Computed values

compound	space group	case	method	remark	result
Sr2Hf3O8	C2/m	electrons	r2SCAN + spin-orbit coupling	-	300 K Seebeck coefficient when doped to 1e+18 carriers per cubic centimeter -577 μV K⁻¹; 300 K Seebeck coefficient when doped to 1e+19 carriers per cubic centimeter -380 μV K⁻¹; 300 K Seebeck coefficient when doped to 1e+20 carriers per cubic centimeter -197 μV K⁻¹; 300 K Seebeck coefficient when doped to 1e+21 carriers per cubic centimeter -66 μV K⁻¹
B4C	Cm	conduction electrons	r2SCAN + spin-orbit coupling	-	300 K Seebeck coefficient when doped to 1e+18 carriers per cubic centimeter -598 μV K⁻¹; 300 K Seebeck coefficient when doped to 1e+19 carriers per cubic centimeter -400 μV K⁻¹; 300 K Seebeck coefficient when doped to 1e+20 carriers per cubic centimeter -212 μV K⁻¹; 300 K Seebeck coefficient when doped to 1e+21 carriers per cubic centimeter -73 μV K⁻¹
BaVO2(PO4)	P21/c	holes	r2SCAN + spin-orbit coupling	-	300 K Seebeck coefficient when doped to 1e+18 carriers per cubic centimeter 656 μV K⁻¹; 300 K Seebeck coefficient when doped to 1e+19 carriers per cubic centimeter 458 μV K⁻¹; 300 K Seebeck coefficient when doped to 1e+20 carriers per cubic centimeter 263 μV K⁻¹; 300 K Seebeck coefficient when doped to 1e+21 carriers per cubic centimeter 90 μV K⁻¹
ZnBeGe2N4	I-4	valence-band holes	HSE06 + spin-orbit coupling	-	300 K Seebeck coefficient when doped to 1e+18 carriers per cubic centimeter 592 μV K⁻¹; 300 K Seebeck coefficient when doped to 1e+19 carriers per cubic centimeter 395 μV K⁻¹; 300 K Seebeck coefficient when doped to 1e+20 carriers per cubic centimeter 207 μV K⁻¹; 300 K Seebeck coefficient when doped to 1e+21 carriers per cubic centimeter 86 μV K⁻¹
monoclinic AgSCN	-	conduction electrons	r2SCAN + spin-orbit coupling	-	300 K Seebeck coefficient when doped to 1e+18 carriers per cubic centimeter -564 μV K⁻¹; 300 K Seebeck coefficient when doped to 1e+19 carriers per cubic centimeter -367 μV K⁻¹; 300 K Seebeck coefficient when doped to 1e+20 carriers per cubic centimeter -181 μV K⁻¹; 300 K Seebeck coefficient when doped to 1e+21 carriers per cubic centimeter -65 μV K⁻¹
InAlSnF6	Cm	electrons	HSE06 + spin-orbit coupling	-	300 K Seebeck coefficient when doped to 1e+18 carriers per cubic centimeter -525 μV K⁻¹; 300 K Seebeck coefficient when doped to 1e+19 carriers per cubic centimeter -329 μV K⁻¹; 300 K Seebeck coefficient when doped to 1e+20 carriers per cubic centimeter -153 μV K⁻¹; 300 K Seebeck coefficient when doped to 1e+21 carriers per cubic centimeter -67 μV K⁻¹
ZnSc2Se4	Fd-3m	holes	HSE06 + spin-orbit coupling	-	300 K Seebeck coefficient when doped to 1e+18 carriers per cubic centimeter 470 μV K⁻¹; 300 K Seebeck coefficient when doped to 1e+19 carriers per cubic centimeter 276 μV K⁻¹; 300 K Seebeck coefficient when doped to 1e+20 carriers per cubic centimeter 108 μV K⁻¹; 300 K Seebeck coefficient when doped to 1e+21 carriers per cubic centimeter 30 μV K⁻¹
BaGa2As2O7	R32	conduction electrons	r2SCAN + spin-orbit coupling	-	300 K Seebeck coefficient when doped to 1e+18 carriers per cubic centimeter -671 μV K⁻¹; 300 K Seebeck coefficient when doped to 1e+19 carriers per cubic centimeter -472 μV K⁻¹; 300 K Seebeck coefficient when doped to 1e+20 carriers per cubic centimeter -275 μV K⁻¹; 300 K Seebeck coefficient when doped to 1e+21 carriers per cubic centimeter -88 μV K⁻¹
C8H10K2N2Zn	C2/c	holes	r2SCAN + spin-orbit coupling	-	300 K Seebeck coefficient when doped to 1e+18 carriers per cubic centimeter 674 μV K⁻¹; 300 K Seebeck coefficient when doped to 1e+19 carriers per cubic centimeter 475 μV K⁻¹; 300 K Seebeck coefficient when doped to 1e+20 carriers per cubic centimeter 276 μV K⁻¹; 300 K Seebeck coefficient when doped to 1e+21 carriers per cubic centimeter 68 μV K⁻¹
In2SnTe4	I-4	electrons	HSE06 + spin-orbit coupling	-	300 K Seebeck coefficient when doped to 1e+18 carriers per cubic centimeter -356 μV K⁻¹; 300 K Seebeck coefficient when doped to 1e+19 carriers per cubic centimeter -168 μV K⁻¹; 300 K Seebeck coefficient when doped to 1e+20 carriers per cubic centimeter -47 μV K⁻¹
BaYF5	C2/c	holes	r2SCAN + spin-orbit coupling	The holes are so heavy that they may hop rather than move in bands, which the calculation assumes	300 K Seebeck coefficient when doped to 1e+18 carriers per cubic centimeter 713 μV K⁻¹; 300 K Seebeck coefficient when doped to 1e+19 carriers per cubic centimeter 515 μV K⁻¹; 300 K Seebeck coefficient when doped to 1e+20 carriers per cubic centimeter 322 μV K⁻¹; 300 K Seebeck coefficient when doped to 1e+21 carriers per cubic centimeter 156 μV K⁻¹
SmAsO4	I4_1/a	conduction electrons	HSE	-	300 K Seebeck coefficient when doped to 1e+18 carriers per cubic centimeter -404 μV K⁻¹; 300 K Seebeck coefficient when doped to 1e+19 carriers per cubic centimeter -219 μV K⁻¹; 300 K Seebeck coefficient when doped to 1e+20 carriers per cubic centimeter -130 μV K⁻¹; 300 K Seebeck coefficient when doped to 1e+21 carriers per cubic centimeter -80 μV K⁻¹
CdO	Pm-3m	conduction electrons	r2SCAN + spin-orbit coupling	The undoped crystal's own electrons and holes change the coefficient by 10 μV/K or more up to 10²⁰ per cm³ at 300 K, up to 10²⁰ at 600 K and up to 10²⁰ at 900 K, and the second set's often at heavier doping and lower temperature too. Those values, of which some even have their sign reversed, hang on the overlap, and on giving electrons and holes the same relaxation time. r2SCAN can close a real gap. HSE06 gives these bands no gap	300 K Seebeck coefficient when doped to 1e+18 carriers per cubic centimeter 13 μV K⁻¹; 300 K Seebeck coefficient when doped to 1e+19 carriers per cubic centimeter 12 μV K⁻¹; 300 K Seebeck coefficient when doped to 1e+20 carriers per cubic centimeter 1 μV K⁻¹
Ba3SrTi4O12	I4mm	valence-band holes	r2SCAN + spin-orbit coupling	-	300 K Seebeck coefficient when doped to 1e+18 carriers per cubic centimeter 638 μV K⁻¹; 300 K Seebeck coefficient when doped to 1e+19 carriers per cubic centimeter 440 μV K⁻¹; 300 K Seebeck coefficient when doped to 1e+20 carriers per cubic centimeter 247 μV K⁻¹; 300 K Seebeck coefficient when doped to 1e+21 carriers per cubic centimeter 77 μV K⁻¹
Rb6OBr4	R-3c	conduction electrons	r2SCAN + spin-orbit coupling	-	300 K Seebeck coefficient when doped to 1e+18 carriers per cubic centimeter -372 μV K⁻¹; 300 K Seebeck coefficient when doped to 1e+19 carriers per cubic centimeter -185 μV K⁻¹; 300 K Seebeck coefficient when doped to 1e+20 carriers per cubic centimeter -55 μV K⁻¹
SiSe2	P2_1/c	conduction electrons	HSE06 + spin-orbit coupling	-	300 K Seebeck coefficient when doped to 1e+18 carriers per cubic centimeter -574 μV K⁻¹; 300 K Seebeck coefficient when doped to 1e+19 carriers per cubic centimeter -378 μV K⁻¹; 300 K Seebeck coefficient when doped to 1e+20 carriers per cubic centimeter -196 μV K⁻¹; 300 K Seebeck coefficient when doped to 1e+21 carriers per cubic centimeter -48 μV K⁻¹
HfS2	P6_3/mmc	conduction electrons	r2SCAN + spin-orbit coupling	-	300 K Seebeck coefficient when doped to 1e+18 carriers per cubic centimeter -548 μV K⁻¹; 300 K Seebeck coefficient when doped to 1e+19 carriers per cubic centimeter -352 μV K⁻¹; 300 K Seebeck coefficient when doped to 1e+20 carriers per cubic centimeter -168 μV K⁻¹; 300 K Seebeck coefficient when doped to 1e+21 carriers per cubic centimeter -49 μV K⁻¹
Na2W4O13	C2/m	holes	HSE06 + spin-orbit coupling	-	300 K Seebeck coefficient when doped to 1e+18 carriers per cubic centimeter 698 μV K⁻¹; 300 K Seebeck coefficient when doped to 1e+19 carriers per cubic centimeter 499 μV K⁻¹; 300 K Seebeck coefficient when doped to 1e+20 carriers per cubic centimeter 300 μV K⁻¹; 300 K Seebeck coefficient when doped to 1e+21 carriers per cubic centimeter 97 μV K⁻¹
NaTi2(PO4)3	R-3c	holes	HSE06 + spin-orbit coupling	-	300 K Seebeck coefficient when doped to 1e+18 carriers per cubic centimeter 592 μV K⁻¹; 300 K Seebeck coefficient when doped to 1e+19 carriers per cubic centimeter 394 μV K⁻¹; 300 K Seebeck coefficient when doped to 1e+20 carriers per cubic centimeter 204 μV K⁻¹; 300 K Seebeck coefficient when doped to 1e+21 carriers per cubic centimeter 56 μV K⁻¹
BaVN2	Cmce	holes	r2SCAN + spin-orbit coupling	The undoped crystal's own electrons and holes change the coefficient by 10 μV/K or more up to 10¹⁸ per cm³ at 300 K, up to 10²⁰ at 600 K and up to 10²¹ at 900 K, and the second set's often at heavier doping and lower temperature too. Those values, of which some even have their sign reversed, hang on the gap, and on giving electrons and holes the same relaxation time. r2SCAN usually makes a gap too narrow	300 K Seebeck coefficient when doped to 1e+18 carriers per cubic centimeter 478 μV K⁻¹; 300 K Seebeck coefficient when doped to 1e+19 carriers per cubic centimeter 354 μV K⁻¹; 300 K Seebeck coefficient when doped to 1e+20 carriers per cubic centimeter 174 μV K⁻¹; 300 K Seebeck coefficient when doped to 1e+21 carriers per cubic centimeter 62 μV K⁻¹
Sr2IrTaO6	C2/m	valence-band holes	r2SCAN + spin-orbit coupling	-	300 K Seebeck coefficient when doped to 1e+18 carriers per cubic centimeter 737 μV K⁻¹; 300 K Seebeck coefficient when doped to 1e+19 carriers per cubic centimeter 539 μV K⁻¹; 300 K Seebeck coefficient when doped to 1e+20 carriers per cubic centimeter 343 μV K⁻¹; 300 K Seebeck coefficient when doped to 1e+21 carriers per cubic centimeter 159 μV K⁻¹
SrB4O7	Pmn21	holes	HSE06 + spin-orbit coupling	-	300 K Seebeck coefficient when doped to 1e+18 carriers per cubic centimeter 755 μV K⁻¹; 300 K Seebeck coefficient when doped to 1e+19 carriers per cubic centimeter 556 μV K⁻¹; 300 K Seebeck coefficient when doped to 1e+20 carriers per cubic centimeter 358 μV K⁻¹; 300 K Seebeck coefficient when doped to 1e+21 carriers per cubic centimeter 164 μV K⁻¹
MgHg2Se3	Imm2	holes	r2SCAN + spin-orbit coupling	The undoped crystal's own electrons and holes change the coefficient by 10 μV/K or more up to 10¹⁸ per cm³ at 600 K and up to 10¹⁹ at 900 K, and the second set's often at heavier doping and lower temperature too. Those values, of which some even have their sign reversed, hang on the gap, and on giving electrons and holes the same relaxation time. r2SCAN usually makes a gap too narrow. HSE06 gives these bands a gap of 0.88 eV	300 K Seebeck coefficient when doped to 1e+18 carriers per cubic centimeter 481 μV K⁻¹; 300 K Seebeck coefficient when doped to 1e+19 carriers per cubic centimeter 292 μV K⁻¹; 300 K Seebeck coefficient when doped to 1e+20 carriers per cubic centimeter 143 μV K⁻¹; 300 K Seebeck coefficient when doped to 1e+21 carriers per cubic centimeter 54 μV K⁻¹
Ba2InSbO6	Fm-3m	electrons	HSE06 + spin-orbit coupling	-	300 K Seebeck coefficient when doped to 1e+18 carriers per cubic centimeter -300 μV K⁻¹; 300 K Seebeck coefficient when doped to 1e+19 carriers per cubic centimeter -125 μV K⁻¹; 300 K Seebeck coefficient when doped to 1e+20 carriers per cubic centimeter -32 μV K⁻¹
CaP7	P2_1/c	conduction electrons	HSE06 + spin-orbit coupling	-	300 K Seebeck coefficient when doped to 1e+18 carriers per cubic centimeter -495 μV K⁻¹; 300 K Seebeck coefficient when doped to 1e+19 carriers per cubic centimeter -300 μV K⁻¹; 300 K Seebeck coefficient when doped to 1e+20 carriers per cubic centimeter -127 μV K⁻¹; 300 K Seebeck coefficient when doped to 1e+21 carriers per cubic centimeter -40 μV K⁻¹
AgAlP2S6	C2	conduction electrons	HSE06 + spin-orbit coupling	-	300 K Seebeck coefficient when doped to 1e+18 carriers per cubic centimeter -379 μV K⁻¹; 300 K Seebeck coefficient when doped to 1e+19 carriers per cubic centimeter -192 μV K⁻¹; 300 K Seebeck coefficient when doped to 1e+20 carriers per cubic centimeter -58 μV K⁻¹; 300 K Seebeck coefficient when doped to 1e+21 carriers per cubic centimeter -63 μV K⁻¹
BaY2Si3O10	P2_1/m	valence-band holes	HSE06 + spin-orbit coupling	The holes are so heavy that they may hop rather than move in bands, which the calculation assumes	300 K Seebeck coefficient when doped to 1e+18 carriers per cubic centimeter 718 μV K⁻¹; 300 K Seebeck coefficient when doped to 1e+19 carriers per cubic centimeter 519 μV K⁻¹; 300 K Seebeck coefficient when doped to 1e+20 carriers per cubic centimeter 322 μV K⁻¹; 300 K Seebeck coefficient when doped to 1e+21 carriers per cubic centimeter 127 μV K⁻¹
HfTi2Ni4As4	Pm	conduction electrons	HSE06 + spin-orbit coupling	-	300 K Seebeck coefficient when doped to 1e+18 carriers per cubic centimeter -3 μV K⁻¹; 300 K Seebeck coefficient when doped to 1e+19 carriers per cubic centimeter -3 μV K⁻¹; 300 K Seebeck coefficient when doped to 1e+20 carriers per cubic centimeter -8 μV K⁻¹; 300 K Seebeck coefficient when doped to 1e+21 carriers per cubic centimeter -26 μV K⁻¹
ZnCl2	P4_2/nmc	valence-band holes	HSE06 + spin-orbit coupling	-	300 K Seebeck coefficient when doped to 1e+18 carriers per cubic centimeter 663 μV K⁻¹; 300 K Seebeck coefficient when doped to 1e+19 carriers per cubic centimeter 466 μV K⁻¹; 300 K Seebeck coefficient when doped to 1e+20 carriers per cubic centimeter 278 μV K⁻¹; 300 K Seebeck coefficient when doped to 1e+21 carriers per cubic centimeter 126 μV K⁻¹
α-Mg3Sb2	-	valence-band holes	r2SCAN + spin-orbit coupling	The undoped crystal's own electrons and holes change the coefficient by 10 μV/K or more up to 10¹⁸ per cm³ at 600 K and up to 10¹⁹ at 900 K, and the second set's often at heavier doping and lower temperature too. Those values, of which some even have their sign reversed, hang on the gap, and on giving electrons and holes the same relaxation time. r2SCAN usually makes a gap too narrow. HSE06 gives these bands a gap of 0.48 eV	300 K Seebeck coefficient when doped to 1e+18 carriers per cubic centimeter 379 μV K⁻¹; 300 K Seebeck coefficient when doped to 1e+19 carriers per cubic centimeter 194 μV K⁻¹; 300 K Seebeck coefficient when doped to 1e+20 carriers per cubic centimeter 62 μV K⁻¹; 300 K Seebeck coefficient when doped to 1e+21 carriers per cubic centimeter 27 μV K⁻¹
Cd4BeS5	I-4	valence-band holes	HSE06 + spin-orbit coupling	-	300 K Seebeck coefficient when doped to 1e+18 carriers per cubic centimeter 589 μV K⁻¹; 300 K Seebeck coefficient when doped to 1e+19 carriers per cubic centimeter 392 μV K⁻¹; 300 K Seebeck coefficient when doped to 1e+20 carriers per cubic centimeter 210 μV K⁻¹; 300 K Seebeck coefficient when doped to 1e+21 carriers per cubic centimeter 75 μV K⁻¹
Mg2CdSe3	Cc	valence-band holes	HSE06 + spin-orbit coupling	-	300 K Seebeck coefficient when doped to 1e+18 carriers per cubic centimeter 567 μV K⁻¹; 300 K Seebeck coefficient when doped to 1e+19 carriers per cubic centimeter 370 μV K⁻¹; 300 K Seebeck coefficient when doped to 1e+20 carriers per cubic centimeter 187 μV K⁻¹; 300 K Seebeck coefficient when doped to 1e+21 carriers per cubic centimeter 63 μV K⁻¹